Computed values

r2SCAN run on Ni6AuIn4Bi (P-6m2), Cd substituting for In (site 2 of 3), 1 in 12 finished: mean density of states in a window of roughly ±0.4 eV centred on EF = 0.546 states/eV per atom
LDA run on tetragonal CsIn₃ intermetallic (I4̄m2, #119) finished: mean density of states in a window of roughly ±0.4 eV centred on EF = 0.163 states/eV per atom
PBEsol run on orthorhombic AuAg₄Ga intermetallic (Amm2, #38), V_Ag× (site 3 of 4), 36-atom cell finished: mean density of states in a window of roughly ±0.4 eV centred on EF = 0.274 states/eV per atom
r2SCAN run on monoclinic CaFe₄Al₈ intermetallic (C2/m, #12), Nᵢ×, 26-atom cell finished: mean density of states in a window of roughly ±0.4 eV centred on EF = 0.438 states/eV per atom, spin polarization near the Fermi level = -26.58 %, cell spin magnetic moment = 13.84 μB, largest single-site spin moment (m_max) = 1.974 μB
HISS run on LaPt3Sn (P2) finished: mean density of states in a window of roughly ±0.4 eV centred on EF = 0.335 states/eV per atom
r2SCAN+SOC run on Ba2Zn4InGe3 (P-4m2), neutral Zn vacancy (site 1 of 3), 30-atom cell finished: mean density of states in a window of roughly ±0.4 eV centred on EF = 0.314 states/eV per atom
r2SCAN run on orthorhombic Ti₂NbAl₃ intermetallic (Cmmm, #65), V_Ti×, 36-atom cell finished: mean density of states in a window of roughly ±0.4 eV centred on EF = 0.678 states/eV per atom
optPBE-vdW run on tetragonal Sc₃Ir₂Sn intermetallic (P4/mmm, #123), Sn_Ir×, 24-atom cell finished: mean density of states in a window of roughly ±0.4 eV centred on EF = 0.508 states/eV per atom
r2SCAN+rVV10+SOC run on hexagonal LaPdNi₃B (lanthanum palladium nickel boride) (P6/mmm, #191), Pd_La× (18-fold site), 36-atom cell finished: mean density of states in a window of roughly ±0.4 eV centred on EF = 0.404 states/eV per atom
r2SCAN run on triclinic Zn₇Ga₃ intermetallic (P1̄, #2), V_Zn× (site 2 of 4), 30-atom cell (remark: doubtful) finished: mean density of states in a window of roughly ±0.4 eV centred on EF = 0.239 states/eV per atom
LDA run on tetragonal ScAsTe (P4/nmm, #129), Si_As, 1 in 8 finished: mean density of states in a window of roughly ±0.4 eV centred on EF = 0.317 states/eV per atom
r2SCAN run on cubic Ti₃Zn₂O (titanium zinc oxide) (P4₁32, #213), Cu_Zn, 1 in 8 finished: mean density of states in a window of roughly ±0.4 eV centred on EF = 0.829 states/eV per atom
TASK run on triclinic Pt₂Au₁₃ intermetallic (P1̄, #2), Oᵢ×, 30-atom cell finished: mean density of states in a window of roughly ±0.4 eV centred on EF = 0.301 states/eV per atom
r2SCAN+SOC run on cubic Nb₆PtAl intermetallic (Pm3̄, #200), Si_Al, 1 in 4 finished: mean density of states in a window of roughly ±0.4 eV centred on EF = 1.082 states/eV per atom
EV93 run on tetragonal Sr₃CaZn₂ intermetallic (P4/mmm, #123) finished: mean density of states in a window of roughly ±0.4 eV centred on EF = 0.887 states/eV per atom
LDA run on Cu3Au-type TiPt₃ (remark: doubtful: the average over energy may be far from the value at the Fermi level itself, and can even change the other way) finished: mean density of states in a window of roughly ±0.4 eV centred on EF = 0.786 states/eV per atom